Calculated properties

DFT (r2SCAN) gives Y3InN2 (space group P63/mmc) a cell parameter a of 3.508 Å and a c of 21.32 Å.

DFT (r2SCAN) predicts that GaAlPAs (space group P3m1) has a cell parameter a of 3.927 Å and a c of 6.462 Å.

DFT (r2SCAN) predicts that the Li_Ge defect in alpha-cristobalite GeO2 (1 in 8) has a cell parameter a of 5.233 Å, a c of 6.763 Å, a ⟨dNN⟩ (dopant site, 4-fold coordination) of 1.892 Å and a relative change in volume per atom of 4.220 %.

DFT (r2SCAN) predicts that the Al_In defect in ordered In0.25Ga0.75As (space group Pmm2) (1 in 4) has a cell parameter a of 4.060 Å, a b of 8.133 Å, a c of 5.755 Å, a ⟨dNN⟩ (dopant site, 4-fold coordination) of 2.464 Å and a relative change in volume per atom of -1.383 %.

DFT (r2SCAN) predicts that CaTiGe2O7 (space group C2) has a cell parameter a of 6.869 Å, a b of 8.440 Å and a c of 4.776 Å.

hybrid DFT (HSE06) predicts that BaZnS2O8 (space group P-3) has a cell parameter a of 5.000 Å and a c of 7.601 Å.

Experiment gives In3Te4 (R-3m) a = 4.27, c = 40.9 Å (hR7). r2SCAN+rVV10 predicts that In3Te4 (space group R-3m) has a cell parameter a of 4.271 Å and a c of 41.22 Å.

r2SCAN+rVV10 gives the As_S defect (site 1 of 2) in SnC2N2S2 (space group P-1) (1 in 8) a cell parameter a of 4.772 Å, a b of 5.728 Å, a c of 10.31 Å, an average distance from the impurity site to its closest neighbour of 1.851 Å and a relative change in volume per atom of 0.759 %.

DFT (r2SCAN) gives a 2D sheet of ordered W0.5Mo0.5Te2 a cell parameter a of 3.562 Å, a b of 6.170 Å and a geometric thickness (center to center of the outermost atoms) of 3.584 Å.

hybrid DFT (HSE06) predicts that As substituting for O (4-fold site) in Ca2SnO4 (space group Pbam) (1 in 16) has a cell parameter a of 5.848 Å, a b of 10.09 Å, a c of 3.288 Å, a ⟨dNN⟩ (dopant site, 4-fold coordination) of 2.659 Å and a relative change in volume per atom of 6.518 %.

DFT (r2SCAN) predicts that CdGaAsSe (space group R3m) has a cell parameter a of 4.117 Å, a c of 20.87 Å, a mass density of 5.466 g cm⁻³, a mean nearest-neighbour distance of 2.502 Å and an average nearest-neighbor distance around Ga (CN = 4) of 2.480 Å.

DFT (r2SCAN) gives the C_N defect (site 1 of 4) in TiNbW4N6 (space group Pmm2) (1 in 12) a cell parameter a of 2.885 Å, a b of 8.525 Å, a c of 4.992 Å, a ⟨dNN⟩ (dopant site, 6-fold coordination) of 2.179 Å and a relative change in volume per atom of 0.337 %.

hybrid DFT (HSE06) gives the O_F defect in RaFAt (space group P4/nmm) (1 in 8) a cell parameter a of 4.870 Å, a c of 8.422 Å, a ⟨dNN⟩ (dopant site, 4-fold coordination) of 2.806 Å and a relative change in volume per atom of -0.203 %.

r2SCAN+D3(BJ) gives the Hf_In defect (6-fold site) in In3Se4 (space group R-3m) (1 in 12) a cell parameter a of 4.030 Å, a c of 38.41 Å, a ⟨dNN⟩ (dopant site, 6-fold coordination) of 2.701 Å and a relative change in volume per atom of 2.088 %.

DFT-PBEsol gives the Ga_Si defect (site 3 of 5) in Ge2Si5C (space group P3m1) (1 in 20) a cell parameter a of 3.701 Å, a c of 12.40 Å, a ⟨dNN⟩ (dopant site, 4-fold coordination) of 2.383 Å and a relative change in volume per atom of 0.158 %.

DFT (r2SCAN) gives the Ta_Nb defect in NbB3 (space group C2/c) (8.33% Ta) a cell parameter a of 5.346 Å, a b of 3.078 Å, a c of 16.83 Å, a ⟨dNN⟩ (dopant site, 12-fold coordination) of 2.443 Å and a relative change in volume per atom of -0.092 %.